Within MACE-MPA-0 (machine-learned potential), the (110) surface plane of Fe₃MnPtNi (P4mm, no. 99) (film 7.2 angstroms in thickness) is found to have a surface energy of 2.3 J/m2. CoNi₃Si₄ (Pm, no. 6) (biaxially strained by +2% in the ordered crystal's own (100) plane) was studied in PBEsol, where its near-Fermi-level density of states (DOS, window half-width ≈ 0.4 eV) equals 0.305 states/eV per atom. Within PET-OMat-S (machine-learned potential), a neutral nickel-on-molybdenum antisite defect (NiMo) in NiMoP₂ (P6₃/mmc, no. 194) (32-atom supercell, referenced to the pure elements) is found to have a formation enthalpy of 1.7 eV. BaSrSnPbO₆ (F-43m, no. 216) was studied in MACE-MPA-0 (machine-learned potential), where its enthalpy of formation equals -2.1 eV/atom. Within PET-OMat-S (machine-learned potential), TiTaSiGe (Pmn2₁, no. 31) is found to have a lowest optical-branch frequency at the BZ center (negative for an imaginary mode) of 76.13 cm⁻¹. A (001) film of moly disilicide (MoSi₂) (slab thickness of about 8 Å) was studied in rev-vdW-DF2, where its work function equals 4.6 eV. A neutral Li interstitial in MgI2O6 (P3) (27-atom cell, from the pure elements) was studied in PBE+D3(BJ) (remark: doubtful), where its formation enthalpy equals -1.6 eV. Potassium substituting for rubidium in Fe2RbAs2 (#139) (substitution level 1/5) was studied in PBEsol, where its substitution energy equals 0.0 eV. Within PBEsol, a neutral interstitial hydrogen atom (Hᵢ) in Cs₂AgYBr₆ (Fm-3m, no. 225) (calculated in a cell of 30 atoms) is found to have a total spin moment ms of the cell of 1 μB and a maximum atom-resolved spin moment of 0.722 μB. Within MACE-MPA-0+D3(BJ) (machine-learned potential), the (100) surface plane of gallium orthoniobate (GaNbO₄) (C2/m, no. 12) (film 6.0 angstroms in thickness) is found to have a surface energy of 0.7 J/m2. Within PBE, the (10-10) surface plane of dihafnium sulfide (Hf₂S) (P6₃/mmc, no. 194) (film 11.6 angstroms in thickness) is found to have a near-Fermi-level density of states (DOS, window half-width ≈ 0.2 eV) of 0.696 states/eV per atom. Within HSE06, a sheet of ordered W₀.₅Mo₀.₅O₃ (Amm2, no. 38) (2L) (remark: doubtful: the gap is so narrow that the bands may be crossed or inverted) is found to have a computed minimum direct band gap of 0.915 eV.